Calculated properties

When Bi2TiHf2 in Cmc2_1 is calculated with DFT (r2SCAN), the plasma frequency is 1.95 eV, the rms Fermi velocity is 2.28 ×10⁵ m/s, the resistivity times mean free path is 33.3 ×10⁻¹⁶ Ω m², the lowest plasma frequency is 1.30 eV, the highest plasma frequency is 2.25 eV and the resistivity times mean free path along best axis is 26.3 ×10⁻¹⁶ Ω m².